Calculated properties

With rVV10, we obtain for C4H5NO4S [P-1] (remark: doubtful) a mean electron effective mass of 2.92 electron masses.
Calculations on trigonal ordered Mg0.25Cd0.5Hg0.25S [P3m1, No. 156] with PBEsol+D3 yield a hole mass (harmonic mean over directions) of 0.337 m_e.